DFT results

At the r2SCAN with HSE06 band edges level, the Sb vacancy in Mg2InSbN4 (Pmn21) (remark: further charges may be stable) shows an unpaired electron number in the q = +3 state of 0.00, an unpaired electron number in the q = +2 state of 1, an unpaired electron number in the q = +1 state of 0.00 and an unpaired electron number in the q = 0 state of 1.
According to r2SCAN+rVV10 with HSE06 band edges, a Se antisite on the Zn site in HgZn2Se3 (Cc) (Wyckoff site 4a, x = 0.0, y = 0.42, z = 0.0) has an unpaired electron number in the q = +2 state of 0.00, an unpaired electron number in the q = +1 state of 1, an unpaired electron number in the q = 0 state of 0.00 and an unpaired electron number in the q = -2 state of 0.00.
At the r2SCAN+rVV10 with HSE06 band edges level, a N atom occupying a S lattice site in Cd3Se2S (Cc) shows an unpaired electron number in the q = +2 state of 1, an unpaired electron number in the q = +1 state of 0.00, an unpaired electron number in the q = 0 state of 1 and an unpaired electron number in the q = -1 state of 0.00.
According to r2SCAN with HSE06 band edges, Ti vacancy in Ca3Ti2O7 (Cmc21) (remark: further charges may be stable) has an unpaired electron number in the q = +4 state of 0.00, an unpaired electron number in the q = +2 state of 0.00, an unpaired electron number in the q = +1 state of 1, an unpaired electron number in the q = 0 state of 0.00 and an unpaired electron number in the q = -4 state of 0.00.